{"formula": "YTiSi", "sg": "P4/nmm", "case": "(100) surface, 10.1 Å film", "xc": "r²SCAN", "computed band-gap energy [eV]": 0.00}
{"formula": "Hf3ZrS5Se3", "sg": "Pm", "case": "neutral Se vacancy (site 3 of 3), 36-atom cell, from the pure elements", "xc": "DFT-LDA", "remark": "doubtful: it includes the strain energy of another functional's geometry", "E_f [eV]": 3.20}
{"formula": "Pt₂Al₉", "sg": "No. 14", "case": "(0 0 1) surface, thickness t = 13.2 Å", "xc": "GGA-PBEsol", "surface energy σ [J/m2]": 1.47}
{"formula": "Pb₃SnI₈", "sg": "No. 10", "case": "two-dimensional crystal, thickness of 2 layers", "xc": "r²SCAN+D3(BJ)", "VBM depth below vacuum [eV]": 6.17}
{"formula": "CdZn2Se3", "sg": "P3m1", "case": "(11-20) surface, 6.1 Å film", "xc": "DFT-LDA", "surface energy σ [J/m2]": 0.49}
{"formula": "Sn₂GeSiO₈", "sg": "No. 65", "xc": "HSEsol", "computed largest spacing between adjacent energy levels near the Fermi level [eV]": 3.201, "computed energy gap between occupied and unoccupied states [eV]": 3.201}
{"formula": "Hf₂ZrTaSe₈", "sg": "No. 12", "case": "two-dimensional crystal, 1L nanosheet", "xc": "rev-vdW-DF2", "WF [eV]": 5.20}
{"formula": "alpha-bismuth", "case": "(112̄0) surface, thickness t = 4.6 Å", "xc": "GGA-PBE", "mean density of states in a window of roughly ±0.2 eV centred on EF [states/eV per atom]": 0.342}
{"formula": "GaS (gallium(II) sulfide)", "sg": "No. 166", "case": "two-dimensional crystal, thickness of 3 layers", "xc": "PBE+D4", "electron affinity [eV]": 3.90}
{"formula": "SbVSe₄", "sg": "No. 187", "case": "titanium atom occupying a vanadium lattice site, 1-in-4 replacement", "xc": "SevenNet-0 (machine-learned potential)", "remark": "doubtful: it includes the strain energy of another functional's geometry", "substitutional energy [eV]": -1.60}
{"formula": "ZnZrO₃ (zinc zirconate)", "sg": "No. 161", "xc": "DFT-LDA", "remark": "doubtful", "hole effective mass (harmonic mean over directions) [m₀]": 2.646}
{"formula": "WP (tungsten phosphide)", "sg": "No. 109", "case": "(1 1 0) surface, thickness t = 3.4 Å", "xc": "GGA-PBEsol", "mean density of states in a window of roughly ±0.2 eV centred on EF [states/eV per atom]": 1.052}
{"formula": "BiNbS2Se2", "sg": "Pm", "case": "sheet, 3 layers", "xc": "PBE+D3(BJ)", "remark": "doubtful: the gap is so narrow that the bands may be crossed or inverted", "computed direct gap Eg,dir [eV]": 0.208}
{"formula": "HfZrVN3", "sg": "P3m1", "xc": "PET-OMat-S (machine-learned potential)", "volume [Å³/atom]": 11.0}
{"formula": "MoWO4Cl4", "sg": "Pm", "xc": "GGA-PBEsol", "computed band-gap energy [eV]": 1.88}
{"formula": "YRh₂Ge₂", "sg": "No. 139", "case": "(1 0 0) surface, thickness t = 4.1 Å", "xc": "GGA-PBEsol", "surface energy σ [J/m2]": 1.74}